First-principles data

According to DFT (PBE), Fe2SiP [Pmc21] (spins alternating (001) planes) has a magnetic moment per atom of 0.00 Bohr magnetons per atom. According to DFT (PBEsol), C54 TiSi₂ [Fddd] (+1.2% biaxial strain in the (001) plane) has a near-Fermi-level density of states (DOS, window half-width ≈ 0.2 eV) of 0.364 states/eV per atom, a strain energy per atom of 3.984 meV atom⁻¹ and an average in-plane normal stress (+ tensile, − compressive) of 4.023 GPa. At the DFT (PBE) level, LiInNCl [R3m] (remark: doubtful) shows a direction-averaged hole mass m_h (harmonic mean) of 0.531 m_e. At the PET-MAD-S 1.6 (machine-learned potential) level, rock salt PbSe [Fm-3m] (+1.6% uniaxial strain along [110]) shows a strain energy per atom of 1.012 meV atom⁻¹ and a σ (uniaxial, tension positive) of 0.671 GPa. According to DFT (PBE), HfVMn [Imma] has a theoretical E_g of 0.00 eV. At the DFT (PBE) level, CoAg2Cu2 [R3m] shows a magnetic moment per atom of 0.33 Bohr magnetons per atom. At the DFT (PBE) level, tetragonal LaOCl (+4.5% biaxial strain in the (100) plane) shows an effective mass of electrons of 1.13 m_e. At the DFT (PBEsol) level, FePtPdNi [R3m] (+2% biaxial strain in the (10-10) plane, other dimensions held) shows a magnetic moment per atom of 1.02 Bohr magnetons per atom. According to HSE06@PBE, Rb₂PtS₂ [Immm] (-1.5% biaxial strain in the (001) plane) has a theoretical E_g of 2.33 eV. At the DFT (PBEsol) level, B₅P₃As₂ [R3m] shows a mean atomic volume of 12.4 Å3/atom. According to GFN1-xTB (tight binding), zinc blende Si₀.₅Ge₀.₅ [F-43m] (-1.6% biaxial strain in the (001) plane) has a theoretical E_g of 0.21 eV. Experiment gives Si0.5Ge0.5 (alloy, amorphous) an optical gap of 1.43 eV (film, hydrogenated a-Si,Ge:H, about 50 at.% Ge, magnetron sputtered, Tauc plot). According to PET-OMat-S (machine-learned potential), CrFeBP [Pmn2₁] has an E_f of -0.21 eV per atom. At the DFT (PBE) level, Ba₂SrTi₃O₉ [Pm] (-1.6% biaxial strain in the (001) plane) shows a mean atomic volume of 13.1 Å3/atom. According to PET-OMAD-S (machine-learned potential), ScBN2 [P3m1] (at 4 GPa) has a mean atomic volume of 9.7 Å3/atom. According to DFT (PBEsol), Y2O2Se [I4/mmm] (at 3 GPa) has a theoretical lowest direct bandgap of 2.508 eV. At the hybrid DFT (HSE06) level, a sheet of WSe₂ (+2% biaxial strain in its plane) shows a theoretical E_g of 1.89 eV.